Calculated properties

* cubic GaAs, pair made of an O-on-As substitution and Ga on the As site, charge -1, Cs symmetry, atom: the defect's O, with 3 Ga as neighbours: r2SCAN single-atom (Einstein) wavenumber (stiffest axis, with all other atoms held) 378 cm-1, single-atom (Einstein) wavenumber (middle axis, with all other atoms held) 371 cm-1, single-atom (Einstein) wavenumber (softest axis, with all other atoms held) 248 cm-1
* reaction Ti(N(CH3)2)3(Cp)* + H* → Ti(N(CH3)2)3* + CpH* on Si-terminated TiSi(210) (axes b < c < a): harmonic transition-state theory on rev-vdW-DF2 (remark: this method missed its lab check on barriers; the path may rise further; a lower path, on which other bonds change too, may exist; an H atom lies under the surface at this top, so a lower path may exist; only an estimate, as no saddle converged) log10 of the forward rate constant in s⁻¹ (200 °C, per site at unit coverages) 4.7, log10 of the forward rate constant in s⁻¹ (300 °C, per site at unit coverages) 6.4, log10 of the forward rate constant in s⁻¹ (400 °C, per site at unit coverages) 7.6, log10 of the backward rate constant in s⁻¹ (300 °C, per site at unit coverages) 0.3
* ordered Sc₀.₁₂₅Al₀.₈₇₅N (Cm), Pt-on-Al substitution, ordered alloy, Wyckoff position 2a, coordinated by 4 N at an average distance of 1.91 Å: HSE06 distance from the Pt atom to its nearest neighbour, N (charge +2) 1.94 Å, displacement of the Pt atom from the lattice site (charge +2) 0.36 Å, distance from the Pt atom to its nearest neighbour, N (charge +1) 2.02 Å, displacement of the Pt atom from the lattice site (charge +1) 0.39 Å, distance from the Pt atom to its nearest neighbour, N (charge 0) 2.09 Å, displacement of the Pt atom from the lattice site (charge 0) 0.36 Å
* HfF4(-111), reaction Hf* + 4 F* + 4 HCl(g) → Hf vacancy + HfCl4(g) + 4 HF(g) at a top Hf atom (originally bonded to 6 F), 1.78 nm² cell: HSE06-D3(BJ)//r2SCAN+rVV10 (remark: r2SCAN+rVV10 missed its lab check on which materials etch) overall reaction energy per atom removed 3.29 eV
* amorphous oxide of Ga and Zn in the atomic ratio 5:1, Ga atom (with a share of the trapped electrons; neighbours O at 1.84, 1.93 and 2.10 Å; nearest metal Ga at 2.49 Å; 1.67 Å from the defect) at an O vacancy (charge 0; the missing O was bonded to 3 Ga; nearest metals Ga at 1.2 Å, Ga at 1.7 Å, Ga at 2.6 Å, Ga at 3.1 Å and Ga at 3.1 Å): r2SCAN (remark: a learned potential made the glass; includes a lasting rearrangement of the glass) gain of s electrons in the atom's sphere (relative to the same atom without the defect) 0.12
* (V_S + 2H) defect near the interface of amorphous HfO₂ with a WS₂ monolayer, 1.5 Å from interface 1 in monolayer WS₂: HISS (remark: one site in one model; the passivant doesn't stay bonded at the defect; its depth differs with its charge; the same calculation in HSE06 missed its lab check) transition level above valence band of monolayer WS2 (+2/+1) 1.26 eV, transition level above valence band of monolayer WS2 (+1/0) 1.65 eV
* amorphous oxide of In and Zn in the atomic ratio 1:3, In atom (bonded to 5 O; to 6 O without the defect; 2.17 Å from the defect) at an O vacancy holding one H (charge -1; as H on metal; the missing O was bonded to 1 In and 3 Zn; nearest metals Zn at 1.5 Å, Zn at 1.9 Å, In at 2.2 Å, Zn at 2.7 Å and Zn at 2.9 Å): LAK on r2SCAN geometries (remark: such values missed their lab check, which had only other elements; a learned potential made the glass; it may ionize in a larger cell; metals trap two of the electrons, and in HSE06 such forms are almost never as stable as charge +1) quadrupole coupling C_Q of ¹¹⁵In -259 MHz
* gaseous Ga(SH)3, name: tris(sulfanyl)gallium: binary-encounter-Bethe (BEB) theory on G0W0 levels//ωB97X-D3(BJ) (remark: not checked against measurements) electron energy at the peak of the ionization cross section 64 eV
* amorphous In-Ga-Zn-O (In:Ga:Zn = 1:1:2), Zn atom (bonded to 5 O at 1.97 to 2.26 Å), melt-quench model no. 8, without defects: LAK on r2SCAN geometries (remark: such values missed their lab check; a learned potential made the glass) quadrupole coupling C_Q of ⁶⁷Zn 28.8 MHz
* an extra Ni atom in amorphous LaAlO3, charge +3, mean over cells' lowest sites: r2SCAN (remark: this method missed its lab check; a learned potential made the glass) distance from Ni to its nearest atom 1.80 Å
* reaction Ru(acac)3* → Ru(acac)2* + acac* on Al-terminated RuAl(100) precovered with 14.9 Al per nm², 1.61 nm² cell, acac: acetylacetonate: harmonic transition-state theory on RPBE//rev-vdW-DF2 (remark: the layer is metastable; may be too fast, as any rise to the separated fragments isn't counted) log10 of the forward rate constant in s⁻¹ (200 °C) 12.3, log10 of the forward rate constant in s⁻¹ (300 °C) 12.5, log10 of the forward rate constant in s⁻¹ (400 °C) 12.6, log10 of the reaction probability per collision from the gas (300 °C) -2.4
* gas-phase ion-pair formation e⁻ + NbF4(NEtMe) → NbF4⁻ + NEtMe⁺ (rearranged) + e⁻: PBE0-D3(BJ)//ωB97X-D3(BJ) (remark: not checked against measurements) thermochemical threshold energy at 0 K 6.88 eV
* a single W adatom on monolayer WS2 under 1.5% of biaxial tension: transition-state theory on PBEsol with r2SCAN+rVV10's prefactor (remark: the same calculation in r2SCAN+rVV10 missed its lab check on barriers; a closer site of lower spin may have been missed; the adatom is metastable, as it's lower once it enters or rearranges the surface) rate per path of hopping in the easiest direction (25 °C) 140 s⁻¹, rate per path of hopping in the easiest direction (100 °C) 18000 s⁻¹, rate per path of hopping in the easiest direction (250 °C) 4.9e+06 s⁻¹, rate per path of hopping in the easiest direction (400 °C) 1.1e+08 s⁻¹
* intermetallic VAl₃ (I4/mmm), D0₂₂, [001] uniaxial-stress tension (transverse and shear stresses zero): r2SCAN (remark: not checked against measurements; run without spin, though a magnetic state lies lower at the highest stress; in r2SCAN an instability sets in before the peak) engineering tensile strain at the peak stress 25 %
* thermal ALD of NiSi2 on Si-terminated NiSi2(111) from Ni(CH2CHCH2)2, then SiCl4, then H2, doses: 10 Pa for 2 s then 100 Pa for 10 s then 100 Pa for 10 s, with 5 s purges: a mean-field microkinetic model on optB88-vdW//rev-vdW-DF2 (worse than guessing on published processes) (remark: this model missed its lab check; growth from the precursor alone may be false; the model has no sink for the precursor's carbon, so any that stays limits growth; saturation is unsure, as dense layers rebuild the surface; no growth of NiSi2; that may be false, as this functional puts deposition too far uphill; not yet steady) net Ni growth per cycle (100 °C) 0.011 atoms/nm², net Si growth per cycle (100 °C) 0.0051 atoms/nm²
* one Bi atom on free-standing monolayer 1H-MoTe2 with O in place of one Te of the upper face: RPBE on r2SCAN+rVV10 geometries (remark: the same calculation in r2SCAN+rVV10 missed its lab check) binding energy (at its deepest site, against the free atom, positive if bound) -0.02 eV, energy relative to the free atom (at the transition state for passing through) 3.20 eV, energy relative to an adatom on the pristine sheet (at its deepest site) 0.02 eV, energy relative to an adatom on the pristine sheet (at the transition state for passing through) 3.20 eV
* unpassivated (110) face of rutile-structured TiO₂, ordered monolayer of the phosphonic acid C11H25O4P (R-PO(OH)2 → RPO3H* + H*, R = 11-hydroxyundecyl, H* on a surface anion), areal density 3.49 nm⁻², 2-molecule supercell: rev-vdW-DF2 (remark: this kind of calculation missed its lab check; sensitive to the slab's thickness; such changes were mostly too negative; protons moved, so the layer isn't quite the equation's product) change in work function on coating (the step in the vacuum level, with no band bending) -1.62 eV
* amorphous oxide of In and Zn in the atomic ratio 2:1, O atom (bonded to 1 In and 3 Zn at 1.96 to 2.12 Å) (the lower in coupling of 2 such), melt-quench model no. 7, without defects: LAK on r2SCAN geometries (remark: such values missed their lab check; a learned potential made the glass) quadrupole coupling C_Q of ¹⁷O -3.08 MHz
* 5-atom Ta cluster on the bare ZrN(100) surface, prior to any reaction with the substrate: r2SCAN+rVV10 (remark: this method missed its lab check; the program warned about an electronic state) energy of the heaped or upright form less the flat-lying form -0.11 eV
* wurtzite ZnO (P6₃mc), Bi-on-Zn substitution, spin magnetic moments of 1 and 0 μB in charge states +2 and +1, respectively: DD-r2SCAN (remark: such values missed their lab check) emission width at 0 K (electron capture at charge +2) 0.46 eV
* Ni at the bcc Mo Σ13 (510)[001] symmetric tilt boundary, one impurity atom per 0.76 nm²: RPBE (remark: only its sign in r2SCAN was checked against measurements) Rice-Wang change in the work of separation per solute atom (negative if embrittling) (solute left where the cleavage finds it) 0.03 eV
* gaseous Mn(iPr-amd), name: (N,N'-diisopropylacetamidinato)manganese: binary-encounter-Bethe (BEB) theory on G0W0 levels//ωB97X-D3(BJ) (remark: not checked against measurements) total electron-impact ionization cross section at 8 eV 0.563 Å², total electron-impact ionization cross section at 10 eV 1.47 Å², total electron-impact ionization cross section at 12 eV 2.57 Å², total electron-impact ionization cross section at 15 eV 5.57 Å², total electron-impact ionization cross section at 20 eV 12.2 Å², total electron-impact ionization cross section at 30 eV 21.7 Å²
* clean Ti(0001) surface, reacted SiMe2(NMe2)2 (split into C4H10NSi (on Ti), 2 × H (on Ti) and C2H6N (on Ti)), adsorbed at an areal density of 0.84/nm²: r2SCAN on r2SCAN+rVV10 geometries (remark: other products may be lower) work function with the adsorbate 3.32 eV
* aqueous H₂O₂ with NH₃ oxidizing the Si-Si bond of the Si native-oxide model cluster SiH(OSiH₃)(SiH₃)-SiH₃, 3 extra explicit H2O, preassociated etchant at 1 mol/L, multistep oxidation: ωB97M-V/C-PCM//B3LYP-D4 (remark: this method missed its lab check) Gibbs energy of the reactant complex relative to the separated reactants (25 °C) 42.7 kJ/mol, Gibbs energy of the intermediate relative to the separated reactants (adduct, 25 °C) 32.1 kJ/mol, Gibbs energy of the second transition state relative to the separated reactants (Si-O forms, Si-Si breaks, O-O breaks and H transfer, 25 °C) 55.9 kJ/mol, Gibbs energy of the product complex relative to the separated reactants (25 °C) -499.3 kJ/mol